Computed values

KPuGe2Br8 in P-1
functional: DFT-HSE06
calculated band gap: 2.95 eV

Cs3Er2Br9 in R-3c
functional: r²SCAN+rVV10
bulk over shear modulus: 2.00
longitudinal sound speed: 2.38 km/s
transverse sound speed: 1.30 km/s
mean sound speed: 1.45 km/s
Debye temperature: 131 K
minimum lattice thermal conductivity: 0.26 W/(m K)

Hf2Co12B7 in P-6
functional: DFT-r2SCAN
mean Bader basin volume (Hf): 11.4 Å³
mean Bader basin volume (Co): 9.8 Å³
mean Bader basin volume (B): 7.9 Å³

LaMoO4 in I41/a
functional: r²SCAN+U shifted to the HSE06 gap
refractive index at 589 nm (across c): 2.28
refractive index at 589 nm (along c): 2.14

ScZr2Ti3N6 in C2/m
functional: DFT-r2SCAN
reflectance (450 nm): 17 %
reflectance (550 nm): 68 %
reflectance (633 nm): 82 %
reflectance (650 nm): 83 %

defect chalcopyrite HgIn2Se4
functional: r²SCAN+rVV10
mean Bader basin volume (Hg): 26.5 Å³
mean Bader basin volume (In): 21.0 Å³
mean Bader basin volume (Se): 32.8 Å³

Ce3CuSiS7 in P63
functional: DFT-r2SCAN
mean Bader basin volume (Ce): 20.0 Å³
mean Bader basin volume (Cu): 13.0 Å³
mean Bader basin volume (Si): 5.4 Å³
mean Bader basin volume (S): 26.6 Å³

Y5BS4 in I4/m
functional: DFT-r2SCAN
quadrupole coupling size (S): 2.32 MHz
highest NQR line (S): 1.20 MHz

Ni2PdBi4 in C2/m
functional: DFT-r2SCAN
mean Bader basin volume (Ni): 14.6 Å³
mean Bader basin volume (Pd): 19.6 Å³
mean Bader basin volume (Bi): 27.9 Å³

Sc4N in C2/c
functional: DFT-r2SCAN
elastic constant (C11): 151 GPa
elastic constant (C12): 12.9 GPa
elastic constant (C13): 64.1 GPa
elastic constant (C22): 152 GPa
elastic constant (C23): 62.1 GPa
elastic constant (C33): 111 GPa

RbAcSiS4 in P21/m
functional: r²SCAN+rVV10
field gradient Vzz (Si): -1.31 ×10²¹ V/m²
field gradient's asymmetry (Si): 0.86

Na2CrTi2S6 in C2/m
functional: r²SCAN shifted to the HSE06 gap
refractive index at long wavelengths: 2.82
electronic permittivity: 7.93
refractive index at 589 nm: 2.66
birefringence at long wavelengths: 0.715
birefringence at 589 nm: 0.773
onset of direct absorption at 1 per μm: 1.43 eV

Sr3RuO6 in R-3
functional: DFT-r2SCAN
magnetisation: 0.15 T
spin polarisation at Fermi level: 100 %

La2NiCu3 in Pmm2
functional: DFT-r2SCAN
unscreened plasma energy of free electrons: 4.57 eV
least unscreened plasma energy over polarisations: 3.99 eV
lowest plasmon: 11.56 eV
plasmonic quality −ε1/ε2 at 633 nm: 0.42
sunlight absorbed by an opaque piece: 37 %
daylight through a 10 nm film: 30 %

Sc2MnC3 in Pbam
functional: DFT-r2SCAN
states at the Fermi level per eV per atom of its element (Sc 3d): 0.31
states at the Fermi level per eV per atom of its element (Mn 3d): 0.47
states at the Fermi level per eV per atom of its element (C 2p): 0.17

Sc2Pd2Al in C2/c
functional: DFT-r2SCAN
plasma frequency: 3.20 eV
rms Fermi velocity: 3.51 ×10⁵ m/s
resistivity times mean free path: 18.0 ×10⁻¹⁶ Ω m²
lowest plasma frequency: 2.38 eV
highest plasma frequency: 3.89 eV
resistivity times mean free path along best axis: 12.5 ×10⁻¹⁶ Ω m²